r²SCAN+U+rVV10 shifted to the HSE06 gap gives CsCr(NH3)6(ClO4)2Cl2 (R-3) a refractive index at long wavelengths of 1.60, an electronic permittivity of 2.55, a refractive index at 589 nm of 1.61, a birefringence at long wavelengths of 0.002, a birefringence at 589 nm of 0.002 and a Abbe number of 61.

r²SCAN shifted to the HSE06 gap gives rhombohedral Ca2NBr (R-3m, No. 166) a refractive index at long wavelengths of 2.09, an electronic permittivity of 4.38, a refractive index at 589 nm of 2.18, a birefringence at long wavelengths of 0.030, a birefringence at 589 nm of 0.030 and a Abbe number of 17.

r²SCAN shifted to the HSE06 gap gives monoclinic K2TmCO7P (P2_1/m, No. 11) a refractive index at long wavelengths of 1.53, an electronic permittivity of 2.34, a refractive index at 589 nm of 1.54, a birefringence at long wavelengths of 0.066, a birefringence at 589 nm of 0.070 and a Abbe number of 69.

r²SCAN shifted to the HSE06 gap predicts that orthorhombic RuMg2Na2H8 (Pbam, No. 55) has a refractive index at long wavelengths of 1.89, an electronic permittivity of 3.55, a refractive index at 589 nm of 1.93, a birefringence at long wavelengths of 0.106, a birefringence at 589 nm of 0.118 and a Abbe number of 28.

r²SCAN shifted to the HSE06 gap predicts that monoclinic Pu4Al4O11 (Pm, No. 6) has a refractive index at long wavelengths of 2.73, an electronic permittivity of 7.44, a refractive index at 589 nm of 1.40, a birefringence at long wavelengths of 0.162, a birefringence at 589 nm of 1.089 and an onset of direct absorption at 1 per μm of 1.25 eV.

r²SCAN+rVV10 shifted to the HSE06 gap predicts that triclinic C20H40CoN4O12 (P-1, No. 2) has a refractive index at long wavelengths of 1.59, an electronic permittivity of 2.53, a refractive index at 589 nm of 1.61, a birefringence at long wavelengths of 0.144, a birefringence at 589 nm of 0.161 and a Abbe number of 37.

r²SCAN+U shifted to the HSE06 gap gives La2CoCrO6 (P21/c) a refractive index at long wavelengths of 2.29, an electronic permittivity of 5.23, a refractive index at 589 nm of 2.38, a birefringence at long wavelengths of 0.026, a birefringence at 589 nm of 0.030 and a Abbe number of 17.

r²SCAN shifted to the HSE06 gap gives marcasite-type RuTe2 (Pnnm, No. 58) a refractive index at long wavelengths of 3.97, an electronic permittivity of 15.7, a refractive index at 589 nm of 4.78, a birefringence at long wavelengths of 0.382, a birefringence at 589 nm of 0.669 and an onset of direct absorption at 1 per μm of 1.73 eV.

r²SCAN shifted to the HSE06 gap with spin–orbit coupling gives BaPbI4 (C2/m) a refractive index at long wavelengths of 2.18, an electronic permittivity of 4.77, a refractive index at 589 nm of 2.36, a birefringence at long wavelengths of 0.087, a birefringence at 589 nm of 0.132 and a Abbe number of 7.5.

r²SCAN+rVV10 shifted to the HSE06 gap gives monoclinic C13H15CuN3O5 (Pc, No. 7) a refractive index at long wavelengths of 1.67, an electronic permittivity of 2.77, a refractive index at 589 nm of 1.69, a birefringence at long wavelengths of 0.195, a birefringence at 589 nm of 0.210 and a Abbe number of 36.

r²SCAN+rVV10 shifted to the HSE06 gap gives Cs2RbH3 (I4/mmm) a refractive index at long wavelengths of 1.68, an electronic permittivity of 2.82, a refractive index at 589 nm of 1.74, a birefringence at long wavelengths of 0.004, a birefringence at 589 nm of 0.005 and a Abbe number of 15.

r²SCAN+rVV10 shifted to the HSE06 gap predicts that trigonal IrLiCs2Cl6 (P-3m1, No. 164) has a refractive index at long wavelengths of 1.82, an electronic permittivity of 3.33, a refractive index at 589 nm of 1.86, a birefringence at long wavelengths of 0.007, a birefringence at 589 nm of 0.008 and a Abbe number of 35.